With r2SCAN+rVV10, we obtain for non-polar orthorhombic (Pbcn) HfO2 with Co on 9.38% of the cation sites and compensating vacancies on 4.69% of the O sites (stress-free, one quasi-random Hf29Co3O61 cell) a V per cation of 36.20 Å³ and a net spin magnetization per simulation cell (FM initial moments) of 9 μB.
Calculations on CoO<sub>2</sub>Pd delafossite (DFT-r2SCAN optimised crystal structure) with r2SCAN yield a specific Sharvin conductance, (0001) plane of 0.0236 ×10¹⁵ S/m², a specific Sharvin conductance, (10-10) plane of 0.388 ×10¹⁵ S/m², a specific Sharvin conductance, (11-20) plane of 0.425 ×10¹⁵ S/m² and a specific Sharvin conductance, (10-11) plane of 0.384 ×10¹⁵ S/m².
Calculations on a-In-Ga-Zn-O (In:Ga:Zn = 1:4:1) containing an H_i defect (Fermi level at the conduction band minimum (CBM), statistics over 32 possible electron trap sites) with r2SCAN (remark: a learned potential made the glass) yield a sites stable in the +1 charge state, as a share of all sites of 100 %.
Calculations on Sn(NMe2)4 adsorbed on hydroxylated hexagonal La2O3(0001), with 10.0 OH per nm² (associative (non-dissociative) adsorption at 0.83 nm⁻²) with HSE06-D3//r2SCAN+rVV10 (remark: not checked against measurements; one of several forms of this termination; the surface is metastable, as it has a lower form; a bond of the surface opens) yield an adsorption energy E<sub>ads</sub> (negative = exothermic) of -1.79 eV.
With ωB97X-D3(BJ), we obtain for gaseous GeMe2F2⁺ (doublet, cation of: difluorodimethylgermane) a fluorine–germanium–fluorine angle of 109 deg.
With r2SCAN ΔSCF on r2SCAN+rVV10 geometries, we obtain for a C atom (in C2H3O2; bonded to 2 O and C) of reacted acetic acid (split into C2H3O2 (on Zr) and H (on O)) on bare m-ZrO<sub>2</sub>(-111) surface (θ = 0.75 nm⁻²) (remark: not checked against measurements; other products may be lower) a ΔBE_initial-state(C 1s) vs. C bonded to 2 O and C in AcOH(g) of 0.66 eV.
Calculations on the Zr vacancy on Si-terminated C49 ZrSi2(021) (ideal cut) with RPBE (remark: the same calculation in r2SCAN missed its lab check on pure metals' adatoms; its lowest form is Si vacancy plus Si on Zr's site; a lower path may exist; a lower form of the defect may exist; another, rearranged cut of this plane is lower; this ideal face wouldn't be stable in equilibrium) yield a migration energy E<sub>m</sub> for motion across [100] of 4.10 eV, an effective diffusion barrier across [100], formation energy plus migration barrier, stoichiometric crystal at 300 °C of 4.74 eV, a saddle-point energy for migration across [100] relative to the path's lowest metastable state of 3.65 eV and a height of the saddle point above the unreconstructed defect for motion across [100] of 3.65 eV.
With transition-state theory on ωB97M-V//PBE0-D3(BJ), we obtain for the gas-phase reaction SiH4 + H2S → SiH3(SH) + H2 (remark: not checked against measurements; the barrier from the reactants' complex may be much higher) a lg(k′/s⁻¹) at 200 °C and 100 Pa coreactant partial pressure, pseudo-first-order of -18.9, a lg(k′/s⁻¹) at 300 °C and 100 Pa coreactant partial pressure, pseudo-first-order of -14.9 and a lg(k′/s⁻¹) at 400 °C and 100 Pa coreactant partial pressure, pseudo-first-order of -12.0.
With r2SCAN-D4//ωB97X-D3(BJ), we obtain for the dissociation of SiH<sub>3</sub>(OCH<sub>2</sub>CF<sub>3</sub>) into SiH<sub>2</sub>(OCH<sub>2</sub>CF<sub>3</sub>) and H in the gas phase (remark: not checked against measurements) a D_0 of 3.73 eV.
Calculations on Ni on Zn's site next to a vacancy of Zn in wurtzite ZnO (P63mc) (in the lowest form on its migration path) with PBEsol (remark: a rival form or path lies close; not checked against measurements) yield a trace of the relaxation volume tensor for q = -2, E<sub>F</sub> at the VBM of -0.7 Å³ and a relaxation volume in charge state -2 with the Fermi level at the conduction band minimum of -3.9 Å³.
Calculations on AlH<sub>2</sub>(acac)* → AlH<sub>2</sub>* + acac* on Mo(110) (acac: acetylacetonate) with optB88-vdW//rev-vdW-DF2 (remark: the same calculation in rev-vdW-DF2 missed its lab check; DFT didn't follow the whole path) yield an E<sub>a</sub> from the adsorbed reactant of 0.36 eV and an energy of the activated complex relative to the reactant in the gas phase of -3.03 eV.
Calculations on rutile TiO2 with 1 Al for Ti and 1 Ta for Ti in 8 formula units (lowest arrangement found, (001) film at +2% biaxial strain, space group Cm) with DD-PBE0 on r2SCAN+rVV10 geometries (remark: not checked against measurements) yield a computed band gap of 3.42 eV.
With ωB97M-V//ωB97X-D3(BJ), we obtain for the gas-phase dissociative ionization e⁻ + GaMeI → GaI + CH3⁺ + 2 e⁻ (remark: not checked against measurements) a thermochemical threshold E<sub>th</sub>(0 K) of 10.65 eV.
Calculations on an H atom (neighbours In at 1.85 Å (which has 4 O), Zn at 1.87 Å (4 O), In at 2.34 Å (3 O); nearest O at 2.42 and 2.47 Å) at an O vacancy holding one H (charge -1; as H on metal; the missing O was bonded to 3 In and 1 Zn; nearest metals In at 1.7 Å, In at 2.0 Å, In at 2.3 Å, In at 3.5 Å and In at 3.9 Å) in amorphous In-Ga-Zn oxide (In:Ga:Zn = 10:1:1) with LAK on r2SCAN geometries (remark: such values missed their lab check, which had only other elements; a learned potential made the glass; it may ionize in a larger cell; metals trap two of the electrons, and in HSE06 such forms are almost never as stable as charge +1) yield a ²H QCC (C_Q) of -0.038 MHz and an EFG asymmetry parameter η of 0.88.
With ωB97X-D3(BJ), we obtain for the transition state of the gas-phase reaction MoOCl4 + Si(OH)(OSiH3)3 → MoO(OSi(OSiH3)3)Cl3 + HCl (singlet path; second reactant: a molecular model of a lone silanol; surface modeled: silica) an interatomic distance R(Mo-Cl) of the cleaving bond of 2.75 Å, a Mayer bond order of the breaking Mo–Cl bond of 0.53, an interatomic distance R(H-O) of the cleaving bond of 1.22 Å, a Mayer bond order of the breaking H–O bond of 0.37, a length of the forming Mo–O bond of 2.02 Å and a Mayer bond order of the forming Mo-O bond of 0.60.
Calculations on the gas-phase dissociative electron attachment e⁻ + Se(vinyl)Cl → Se(vinyl)⁻ + Cl with r2SCAN-D4//ωB97X-D3(BJ) (remark: not checked against measurements) yield a thermochemical threshold E<sub>th</sub>(0 K) of 0.52 eV.
Calculations on the second transition state in the aqueous cleavage of the Si-O bond of SiF3-OSiH3 (a cluster model of SiO2) by H2PO4⁻ (3 further explicit waters, etchant at 1 mol/L, associative path; at this point: Si-O forms) with ωB97M-V/SMD//B3LYP-D4 yield a Wiberg bond index of the Si–O bond to the leaving group of 0.68, an IAO-derived charge of the silicon center of 1.98 e, an IAO charge on the leaving O of -1.03 e and a Wiberg index for the partially formed Si-O bond of 0.07.
Calculations on an O atom (bonded to 2 In and 1 Ga; 2.57 Å from the defect) at an O vacancy (charge +2; the missing O was bonded to 1 In and 2 Ga; nearest metals Ga at 2.3 Å, In at 2.3 Å, Ga at 2.8 Å, Ga at 3.2 Å and Ga at 3.2 Å) in a-In–Ga–Zn–O with cation ratio In:Ga:Zn = 1:3:2 with HSE06 on r2SCAN geometries (remark: such values missed their lab check; a learned potential made the glass) yield a ¹⁷O quadrupolar coupling constant C_Q of 6.82 MHz.
With r2SCAN, we obtain for heavily In-doped Si<sub>3</sub>Ge (P-4m2) with 2.08% substitution on the Ge sublattice (2.5×10²⁰ cm⁻³) (ordered alloy, periodic dopants in charge state q = 0, undoped lattice parameters from r2SCAN, w/o SOC) (remark: not checked against measurements) a number of free holes per dopant atom of 1.
With ωB97M-V//r2SCAN+rVV10, we obtain for the reaction O-H* + Ru(tmm)(CO)3 → O-Ru(CO)3(tmm·H)* (Ru(tmm)(CO)3 = tricarbonyl(trimethylenemethane)ruthenium) at a full inhibitor layer of (dimethylamino)dimethyl(3,3,3-trifluoropropyl)silane (bound by SiMe2(C2H4CF3)(NMe2) + H* → SiC5H10F3* + C2H7N; 0.7 per nm²) on methylated a-SiO<sub>2</sub> slab modeling SiOCH, bearing 2.8 Si-CH<sub>3</sub> groups and 1.4 OH groups per nm² (surface cell area 1.45 nm²) (remark: not checked against measurements; includes a rearrangement of the surface; one patch of a glass that a learned potential made; the slab may have a lower form) a ΔE<sub>r</sub> for forming the adsorbed products from the non-interacting reactants of 0.38 eV.
Calculations on the V<sub>C</sub>-H<sub>i</sub> associate in 4H-CSi (P6<sub>3</sub>mc) (4H polytype, charge 0, spin 1/2, on the quasi-cubic site of C, about Cs symmetry, nucleus: Si with 4 C at 1.88 to 1.90 Å, 3.14 Å from the atom with the most spin) with PBEsol on HSE06 geometries yield a Voronoi spin population of the atom of 0.007 electrons.
Calculations on the gas-phase ion-pair formation e⁻ + FeCp(SiH3)(CO)2 → Fe(SiH3)(CO)2⁺ + Cp⁻ + e⁻ with PBE0-D3(BJ)//ωB97X-D3(BJ) (remark: not checked against measurements; the double hybrid and the other functionals disagree) yield a thermochemical threshold E<sub>th</sub>(0 K) of 9.50 eV.
Calculations on an In atom (bonded to 5 O at 2.07 to 2.26 Å) in amorphous In-Ga-Zn oxide (In:Ga:Zn = 1:1:2) (defect-free, quenched sample 6) with r2SCAN (remark: such values missed their lab check, which had only other elements; a learned potential made the glass) yield a ¹¹⁵In NMR quadrupolar coupling parameter C_Q of 221 MHz and an EFG asymmetry parameter η of 0.31.
Calculations on a freestanding 0.75-nm-thick (110)-oriented thin film of CoSi<sub>2</sub> (cobalt silicide) (Fm-3m) (4 atomic layers thick, top surface covered by an ordered nitrogen overlayer at 5 atoms nm⁻², T = 300 K, current ∥ [1-10], from atomic-sphere projections) with r2SCAN yield a fraction of the ballistic conductance carried by the adsorbed N atoms of 4.1 %, a proportion of the total ballistic conductance G<sub>bal</sub> on the Co and Si atoms of plane 1 from the top of 27.3 %, a proportion of the total ballistic conductance G<sub>bal</sub> on the Co and Si atoms of plane 2 from the top of 25.4 %, a proportion of the total ballistic conductance G<sub>bal</sub> on the Co and Si atoms of plane 3 from the top of 17.9 % and a proportion of the total ballistic conductance G<sub>bal</sub> on the Co and Si atoms of plane 4 from the top of 25.4 %.
Calculations on the 24 Ga atoms in amorphous InGaZnO4 of low density (4.75 g/cm³) (defect-free, quenched sample 2) with r2SCAN with semicore states (remark: such values missed their lab check; a learned potential made the glass) yield an all-site mean magnitude of C_Q (eQV_zz/h) for ⁷¹Ga of 20.2 MHz.
Calculations on AsH⁻ formation by dissociative electron capture in gaseous AsH(vinyl) with loss of a C<sub>2</sub>H<sub>3</sub> radical with PBE0-D3(BJ)//ωB97X-D3(BJ) (remark: not checked against measurements) yield a thermochemical threshold E<sub>th</sub>(0 K) of 2.00 eV.
Calculations on the gas-phase dissociation Bi(SH)⁻ → Bi + SH⁻ with ωB97M-V//ωB97X-D3(BJ) (remark: not checked against measurements) yield a D(0 K) of 1.51 eV.
Calculations on C on Al's site next to N on O's site in α-Al2O3 (R-3c) (charge -1, spin 1/2, about C1 symmetry, nucleus: Al with 6 O at 1.75 to 2.12 Å, 3.15 Å from the atom with the most spin) with HSE06 (remark: this charge is never the stable one; the isotropic part lacks core polarization) yield an a<sub>iso</sub>(²⁷Al) of 17.5 MHz and an axial part b of the aluminum-27 hyperfine interaction (A∥ = A<sub>iso</sub> + 2b) of 1.40 MHz.
With r2SCAN+rVV10, we obtain for a free-standing (001) film of 4 cation layers cut from polar orthorhombic (Pca21) HfO2 (polar axis c, bare, faces named by its polarization as cut) (remark: not checked against measurements; the film left that phase as it relaxed, and what it became depends on the search) an interlayer spacing between cation layers 1 and 2 (numbered from the positively polarized surface) of 2.739 Å, an interlayer spacing between cation layers 2 and 3 (numbered from the positively polarized surface) of 2.786 Å and an interlayer spacing between cation layers 3 and 4 (numbered from the positively polarized surface) of 2.739 Å.
With RPBE//rev-vdW-DF2, we obtain for Al(CH<sub>3</sub>)<sub>2</sub>Cl adsorbed on the Al-terminated (001) face of θ-CuAl<sub>2</sub> after nitrogen preadsorption to 10.9 atoms per nm² (supercell area of 1.46 nm²) (remark: the same calculation in rev-vdW-DF2 missed its lab check on clean surfaces; the surface itself rearranges; may include a further rebuilding of the surface) an E<sub>ads</sub> (negative if bound) of -1.30 eV.
With PBEsol, we obtain for intermetallic Pd<sub>5</sub>Bi<sub>2</sub> (C2/m) (structure optimized with r2SCAN, axes chosen so that a > c > b) a Fermi velocity averaged over the Fermi surface of 5.02 ×10⁵ m/s.
With PBEsol, we obtain for Pd grown pseudomorphically on clean TiN(111) with Ti termination (remark: the same calculation in r2SCAN+rVV10 missed its lab check on wetting; the slab's magnetism may be an artefact) an energy per atom to add ML 1, referenced to strain-free bulk metal (negative if wetting) of -1.09 eV, a film growth energy per atom for monolayer 2, referenced to the relaxed bulk metal of 0.38 eV, a film growth energy per atom for monolayer 3, referenced to the relaxed bulk metal of 0.24 eV, a surface energy change Δγ at 1 ML, with the film metal referenced to its bulk of -2.27 J/m² and an E<sub>b</sub>(1 ML) = (E<sub>slab</sub> + N E<sub>atom</sub> − E<sub>ML</sub>/slab)/N of 5.54 eV.